Calculated properties

At the GGA-PBEsol level, the (010) face of Zn$_{3}$SeTe$_{2}$ [Cc] (12.6 Å thick) shows a VBM depth below vacuum of 5.24 eV.

At the HSE level, the (100) surface of In4GaAsSb4 [Imm2] (9.0 Å film) shows a VBM depth below vacuum of 4.91 eV.